DFT results

DFT (PBE) gives Sc6InN7 (Immm) (-4.5% uniaxial strain along [010], other dimensions held) (remark: doubtful) an E_strained − E_unstrained of 32.07 meV/atom.
DFT (PBE) predicts that Ga6InSb7 (R3m) (uniaxial strain ε = +1% along [11-20]) has an E_strained − E_unstrained of 0.543 meV/atom and a uniaxial stress σ (positive in tension) of 0.599 GPa.